{"formula": "clean p(2×2) Si(100) with tilted (buckled) surface dimers and adsorbed AsH3", "case": "coverage 0.85 per nm², reacted: split into AsH2 (on Si) and H (on Si), 1 As-H bond opened", "xc": "RPBE-D3//r2SCAN+rVV10", "remark": "the same calculation in r2SCAN+rVV10 missed its lab check; other products may be lower", "reactive chemisorption energy, gas-phase reference (negative = exothermic) [eV]": -1.95}
{"formula": "zinc-doped tetragonal Hf0.5Zr0.5O2 (space group P42/nmc) with Zn on 3.12% of its cation sites and compensating vacancies on 1.56% of its O sites", "case": "in-plane lattice fixed to the polar phase's (001) plane at +2% biaxial strain, most stable orientation of this phase, one Zr16Hf15ZnO63 special quasirandom structure", "xc": "r2SCAN+rVV10", "remark": "the tetragonal cell is distorted, and is tetragonal only on average", "density [g/cm³]": 7.827, "ω_eff of the polar phonons [cm-1]": 146}
{"formula": "clean W(110) surface", "case": "reaction Mo(CO)6 → Mo(CO)5* + CO* at a full inhibitor layer of trichloro(propyl)silane (bound by Si(nPr)Cl3 → SiC3H7* + 3 Cl*; 1.3 per nm²), less one molecule per cell,, 1.48 nm² slab cell, gas phase at 10 Pa", "xc": "transition-state theory on rev-vdW-DF2//r2SCAN+rVV10", "remark": "not checked against measurements; from a constrained structure, not a true saddle; with estimated vibrations", "base-10 logarithm of the per-site net rate in s⁻¹ at 150 °C, assuming no competing reactions": 4.1, "base-10 logarithm of the per-site net rate in s⁻¹ at 250 °C, assuming no competing reactions": 3.7, "base-10 logarithm of the per-site net rate in s⁻¹ at 350 °C, assuming no competing reactions": 3.2}
{"formula": "gaseous AlMe2(NHtBu)", "case": "name: (tert-butylamido)dimethylaluminium", "xc": "PBE0-D3(BJ)//ωB97X-D3(BJ)", "remark": "not checked against measurements; the ion is at best metastable", "EA (adiabatic) [eV]": -0.15, "E(neutral) − E(anion) at the anion's equilibrium geometry [eV]": 0.53}
{"formula": "bare Ru(0001)", "case": "reaction HfCp(NMe2)3 → C11H22HfN3* + H* (by C-H scission; HfCp(NMe2)3 = (cyclopentadienyl)tris(dimethylamido)hafnium) at a full inhibitor layer of 3-hexyne (bound by hexyne → C6H9* + ½ H2; 3.2 per nm²), 1.57 nm² cell", "xc": "r2SCAN+rVV10", "transition-state C–H distance (reacting atoms) [Å]": 1.83, "transition-state H–Ru distance (reacting atoms) [Å]": 1.83, "transition-state C–Ru distance (reacting atoms) [Å]": 3.16}
{"formula": "O₂Si≡Si• centre near the SiO2/Si(110) interface", "case": "1.4 Å into the amorphous SiO2 from interface 1, total charge 0, reaction: Si• + H2O → Si-OH + H", "xc": "HSE06", "remark": "one path at one site in one model; the released atom ends up bonded, not free; an end point may not be fully relaxed; more than one step, with one saddle converged; the path dips below its start; not checked against measurements", "forward activation energy [eV]": 0.53}
{"formula": "tetragonal (P42/nmc) HfO2 with Ge on 25% of the cation sites", "case": "stress-free, one quasi-random Hf24Ge8O64 cell", "xc": "LDA", "remark": "the same calculation in r2SCAN+rVV10 missed its lab check; the monoclinic phase is strongly distorted; the tetragonal cell is distorted, and is tetragonal only on average", "energy relative to the monoclinic phase [meV per formula unit]": 8.4}
{"formula": "gaseous Ti(NMe2)⁻", "case": "triplet, anion of: (dimethylamido)titanium", "xc": "PBE0-D3(BJ)//ωB97X-D3(BJ)", "remark": "the singlet is spin-contaminated, so the true gap is probably about twice this", "triplet-to-singlet electronic energy change [eV]": 0.42}
{"formula": "a single Mo adatom on Co(0001) with Cu in a quarter of its top layer", "xc": "RPBE", "remark": "functionals disagree on its spin; the added element's arrangement is assumed", "nearest-neighbour distance to Co at the saddle point for the most facile hop [Å]": 2.15, "vertical distance above the clean surface's outermost atom at the saddle of the minimum-barrier hop [Å]": 1.70, "Bader partial charge at the lowest-barrier hop's transition state [e]": 0.37, "magnitude of the adatom's Hirshfeld magnetic moment (spin only) at the easiest hop's transition state [μ_B]": 2.68}
{"formula": "clean Mo(110) surface", "case": "reaction Mo(PhEt)2 → C16H19Mo* + H* (by C-H scission; Mo(PhEt)2 = bis(ethylbenzene)molybdenum), 1.12 nm² of surface per supercell", "xc": "RPBE//r2SCAN+rVV10", "remark": "r2SCAN+rVV10 missed its lab check on barriers; a lower path may exist; a structure isn't fully relaxed; crowded by its periodic images", "apparent activation energy relative to the separated reactants [eV]": 0.07}
{"formula": "the aqueous cleavage of the Si-Si bond of Si(SiH3)(SnH3)(OH)-SiH3 (a cluster model of SiGeSn) by HF", "case": "3 further explicit waters, etchant at 1 mol/L, associative path", "xc": "r2SCAN-D4/SMD//B3LYP-D4", "remark": "this method missed its lab check; the change with temperature is unreliable; a structure keeps a stray imaginary mode", "log10(k_Eyring/s⁻¹) per bond at 80 °C with 1 mol/L etchant": -2.9}
{"formula": "zinc-blende Ge0.5Si0.5", "sg": "F-43m", "case": "silicon-site indium (In_{Si}), ordered structure, -1 charge state, defect concentration 1×10²⁰ cm⁻³, electron-phonon scattering neglected", "xc": "PBEsol (partly with r2SCAN force constants) + T-matrix and Boltzmann transport", "remark": "the same calculation in r2SCAN missed its lab check on dopants that give free carriers; the real, disordered material conducts heat much less well", "average phonon-defect scattering rate at 0.5 THz due to force-constant changes only [ns⁻¹]": 0.0070, "average phonon-defect scattering rate at 1 THz due to force-constant changes only [ns⁻¹]": 0.12, "average phonon-defect scattering rate at 1.5 THz due to force-constant changes only [ns⁻¹]": 0.87, "average phonon-defect scattering rate at 2 THz due to force-constant changes only [ns⁻¹]": 16, "average phonon-defect scattering rate at 3 THz due to force-constant changes only [ns⁻¹]": 57, "average phonon-defect scattering rate at 4 THz due to force-constant changes only [ns⁻¹]": 39}
{"formula": "amorphous Al2O3 surface with OH at an areal density of 7.2 nm⁻²", "case": "Cl atom (bonded to Si; Cl-Si 2.08 Å) of intact adsorbed SiMeCl3, surface coverage 0.90 nm⁻²", "xc": "HSE06 ΔSCF on r2SCAN+rVV10 geometries", "remark": "its lab check passed, but had no case like this; one small patch, and a learned potential made the glass; the surface is metastable, as it has a lower form; at best metastable, as a reacted form is lower; a bond of the surface opens", "E_B(Cl 2p3/2) (adsorbate-free surface E_vac = 0, calibrated to one experimental line) [eV]": 204.53}
{"formula": "the aqueous cleavage of the Si-O bond of SiF3-OB(OH)2 (a cluster model of borosilicate glass) by water", "case": "3 further explicit waters, in pure water, associative path", "xc": "PBE0-D3(BJ)/SMD//B3LYP-D4", "remark": "this method missed its lab check", "ΔG(separated reactants → reactant complex) at 25 °C [kJ/mol]": 8.1, "ΔG_TS1 relative to the sum of the isolated reactants (Si–O bond making, T = 25 °C) [kJ/mol]": 31.7, "free energy of intermediate 1 (adduct) at 25 °C with respect to the separated reactants [kJ/mol]": 7.5, "Gibbs free energy of the second intermediate (adduct) relative to the separated reactants at 25 °C [kJ/mol]": 2.1, "Gibbs free energy change at 25 °C from the isolated reactants to the third transition state (transfer of hydrogen) [kJ/mol]": 18.5, "Gibbs free energy change for forming the third intermediate (adduct) from the isolated reactants at 25 °C [kJ/mol]": 20.1}
{"formula": "reaction Al(CH3CH(CH2)CH3)2(EtCp)* → Al(CH3CH(CH2)CH3)2* + (EtCp)* on Al/Co-terminated CoAl(110)", "xc": "RPBE//rev-vdW-DF2", "remark": "the program warned about an electronic state", "activation energy (E_a) relative to the adsorbed reactant state [eV]": 0.18}
{"formula": "supported Au_4 cluster on bare TiN(100)", "case": "lowest-lying isomer found, unreacted with the support", "xc": "r2SCAN+rVV10", "remark": "this method missed its lab check; a larger cell may hold a lower, longer shape; the program warned about an electronic state", "cluster binding energy per atom vs. separated adatoms on the surface (positive = bound) [eV]": 0.24, "E_(N−1) + E_1 − E_N (adsorbed clusters and isolated adatom) [eV]": 0.62}
{"formula": "gas-phase dissociation GeMe3I → GeMe2I + CH3", "xc": "CCSD(T)//ωB97X-D3(BJ)", "remark": "not checked against measurements", "BDE(0 K) [eV]": 3.38}
{"formula": "low-density a-InGaZnO4 (ρ = 5.24 g/cm³)", "case": "O atom (bonded to 2 In, 1 Ga and 1 Zn at 1.85 to 2.37 Å), pristine, quenched model 7", "xc": "r2SCAN with semicore states", "remark": "such values missed their lab check; a learned potential made the glass", "¹⁷O quadrupole coupling C_Q (eQV_zz/h) [MHz]": 2.85}
{"formula": "gas-phase dissociative ionization e⁻ + Et2S → CH3CH2SCH2⁺ + CH3 + 2 e⁻", "case": "parent molecule: diethyl sulfide", "xc": "PBE0-D3(BJ)//ωB97X-D3(BJ)", "remark": "not checked against measurements", "reaction threshold energy from thermochemistry at 0 K [eV]": 10.27}
{"formula": "In2O3 (Ia-3) doped on In sites at an atomic ratio Mo/(Mo + In) = 6.25% (1.9×10²¹ cm⁻³)", "case": "neutral dopant in a periodic supercell, site coordinated by 6 O, undoped r2SCAN lattice parameters, site symmetry -3, without SOC", "xc": "TASK on r2SCAN geometries", "remark": "not checked against measurements; another form is close in energy, and other methods may prefer it", "total moment μ_tot per dopant [μ_B]": 2.99, "local magnetic moment of Mo [μ_B]": 2.62, "magnetic moment on the nearest neighbors of Mo [μ_B]": -0.11}
{"formula": "gas-phase dissociative ionization e⁻ + Sc(MeCp) → Sc⁺ + MeCp + 2 e⁻", "xc": "CCSD(T)//ωB97X-D3(BJ)", "remark": "not checked against measurements", "reaction threshold energy from thermochemistry at 0 K [eV]": 10.10}
{"formula": "a free-standing (010) film of 10 cation layers cut from β (C2/m) Ga2O3", "case": "indexed on a 12.2 × 3.0 × 5.8 Å cell, with 2 H2O taken up on each face per 69 Å² cell", "xc": "PBEsol on r2SCAN+rVV10 geometries", "remark": "the same calculation in r2SCAN+rVV10 missed its lab check", "surface energy (mean of both faces, relative to the crystal and free H2O at 0 K) [J m-2]": 0.58, "[E(slab + n H2O) − E(bare slab) − n E(H2O)]/n [eV]": -1.688}
{"formula": "4H-carborundum", "case": "carbon vacancy complexed with a silicon-on-carbon antisite defect (V_{C}–Si_{C}), polytype 4H, defect charge 0, local symmetry C1", "xc": "HSE06 at r2SCAN's lattice", "average distance between the defect Si atom and 4 neighboring Si atoms [Å]": 2.193}
{"formula": "the aqueous conversion of [ZrF5(H2O)]⁻ (octahedral, singlet) to [ZrF5(H2O)2]⁻ (pentagonal bipyramidal, singlet)", "case": "balanced by liquid water", "xc": "LC-ωPBE-D3(BJ)/SMD//B3LYP-D4 with no outer waters", "remark": "not checked against measurements", "standard Gibbs energy difference (products − reactants) at 25 °C [kJ/mol]": 24.3}
{"formula": "P42/mnm phase of SnO2 containing 1.1×10²¹ tantalum atoms per cm³ in place of 4.17% of its tin atoms", "case": "periodically doped with neutral impurities, r2SCAN cell parameters from before doping, excluding SOC", "xc": "HSE06 on r2SCAN geometries", "remark": "not checked against measurements", "Fermi velocity relative to that of the undoped band, corrected for supercell zone folding": 0.98, "spectral weight of the band crossing E_F after unfolding [%]": 97, "Ta character of the band at the Fermi surface [%]": 0.6, "contribution of the replaced host atom to the band at the Fermi surface before doping [%]": 2.3}
{"formula": "the gas-phase dissociative electron attachment e⁻ + TaI2 → TaI + I⁻", "xc": "r2SCAN-D4//ωB97X-D3(BJ)", "remark": "not checked against measurements; a ground state's spin is unsure", "reaction threshold energy from thermochemistry at 0 K [eV]": 0.95}
{"formula": "low-cristobalite SiO2(101) carrying 4.9 single silanol (≡Si–OH) sites per nm²", "case": "etch step (*O)3SiF + PF5(g) → (*O)2SiF2 + *OPF4 (PF5 breaking the Si-O back bond), simulation box with 1.63 nm² in-plane area", "xc": "HSE06-D3(BJ)//r2SCAN+rVV10", "remark": "not checked against measurements", "E_ads = E(surface + reactant) − E(surface) − E(reactant) [eV]": -0.28, "product energy relative to the separated reactants [eV]": 0.57, "E(product) − E(separated reactants) at the best site found [eV]": 0.52}
{"formula": "dissociation of PH2(OH)⁺ into PH2 and OH⁺ in the gas phase", "xc": "ωB97M-V//ωB97X-D3(BJ)", "remark": "not checked against measurements", "dissociation energy at 0 K [eV]": 7.61}
{"formula": "HfO2 (Pca2₁) doped with Sn at 6.25% of the cation sublattice", "case": "coherently strained (001) film, -2% biaxial, disorder represented by one Hf30Sn2O64 quasirandom cell, single ferroelectric domain, 1-axis long, 3-axis parallel to the fluorite-referenced polarization", "xc": "r²SCAN", "remark": "not checked against measurements", "piezoelectric modulus e33 [C m⁻²]": -0.80, "piezoelectric modulus e31 [C m⁻²]": -1.28, "piezoelectric modulus e32 [C m⁻²]": -1.48, "piezoelectric modulus e15 [C m⁻²]": -0.14, "piezoelectric modulus e24 [C m⁻²]": 0.70}
{"formula": "tetragonal WSi2", "sg": "I4/mmm", "case": "r2SCAN structure", "xc": "LAK + Boltzmann transport with a constant mean free path", "remark": "the same calculation in r2SCAN missed its lab check", "initial slope dρ_H/dB of the ordinary Hall resistivity for B ∥ a at 295 K (negative if electron-like) [×10⁻¹⁰ m³/C]": -12.1, "normal Hall coefficient at 295 K in a weak magnetic field parallel to c (negative for n-type conduction) [×10⁻¹⁰ m³/C]": 32.9, "directionally averaged low-field Hall coefficient R_0 at T = 295 K [×10⁻¹⁰ m³/C]": 2.91}
{"formula": "gas-phase dissociative electron attachment e⁻ + SiH2(SiMe3) → SiH(SiMe3)⁻ + H", "xc": "CCSD(T)//ωB97X-D3(BJ)", "remark": "not checked against measurements", "reaction threshold energy from thermochemistry at 0 K [eV]": 1.61}
{"formula": "amorphous In-Ga-Zn oxide (In:Ga:Zn = 2:1:3)", "case": "12 non-hydroxyl O atoms (those within 4 Å of the defect) at interstitial H (charge -1; as a hydroxyl; nearest metals Zn at 2.3 Å, Zn at 2.4 Å, Zn at 2.5 Å, In at 2.5 Å and Zn at 2.7 Å)", "xc": "r²SCAN", "remark": "not checked against measurements; a learned potential made the glass; it may ionize in a larger cell; metals trap two of the electrons, and in HSE06 such forms are almost never as stable as charge +1; includes a lasting rearrangement of the glass; without the cell's charged background, about 0.2 eV higher per unit of positive charge", "initial-state ⟨E_B(defect) − E_B(no defect)⟩ for the O 1s level of the same atoms [eV]": -0.05}